InP in F-43m, Si on In's site at the P core of the perfect 60° dislocation, Burgers vector 1/2⟨110⟩, line along ⟨110⟩, glide plane (111), core structure: glide set, with a 5/7 ring and a single period, one defect per 16.7 Å of line | HSE06 on r2SCAN geometries (remark: the same calculation in r2SCAN missed its lab check in Si; includes the potential of a charged line, which depends on the cell) | E$_b$ to the dislocation (E$_b$ > 0 attractive), E$_F$ − E$_{VBM}$ = 0.81 eV: 0.86 eV | E$_b$ to the dislocation (E$_b$ > 0 attractive), E$_F$ − E$_{VBM}$ = 1.2 eV: 0.86 eV
AlP in F-43m, Mg on Al's site at the Al core of the 30° Shockley partial, Burgers vector 1/6⟨112⟩, line along ⟨110⟩, glide plane (111), core structure: glide set, with its core atoms paired along the line, one defect per 15.5 Å of line | r²SCAN (remark: this method missed its lab check in Si; includes the potential of a charged line, which depends on the cell) | binding energy to the dislocation, positive if they attract, Fermi level 55% of the way up the gap, charge +1 at the core and -1 in the bulk: 0.94 eV | segregation energy to the dislocation for charge state -1, sign chosen so that positive means attraction: 0.18 eV